First-principles data

At the transition-state theory on rev-vdW-DF2//r2SCAN+rVV10 level, the reaction Ru(chd)(CO)3 → Ru(chd)(CO)2* + CO* (Ru(chd)(CO)3 = tricarbonyl(1,3-cyclohexadiene)ruthenium) at a full inhibitor layer of aniline (bound by aniline → C6H6N* + ½ H2; 5.4 per nm²), less one molecule per cell, on bare (111) face of copper (cell footprint 1.48 nm², gas pressure set to 10 Pa) (remark: not checked against measurements; from a constrained structure, not a true saddle; the final products' energy is unknown; with estimated vibrations) shows a log10 of the net turnover frequency in s⁻¹ at 150 °C, neglecting competing reactions of -32.7, a log10 of the net turnover frequency in s⁻¹ at 250 °C, neglecting competing reactions of -26.8 and a log10 of the net turnover frequency in s⁻¹ at 350 °C, neglecting competing reactions of -22.7.